First-principles data

1. rhombohedral cesium strontium beryllium fluoride (Cs2SrBe2F8) in R-3m, no. 166: HSE06 hybrid DFT calculated band-gap energy 9.08 eV
2. Heusler MnCo2Si in Fm-3m: HSE06 hybrid DFT calculated band-gap energy 0.00 eV [measured: band gap = 0 eV (full-Heusler, metallic, no gap)]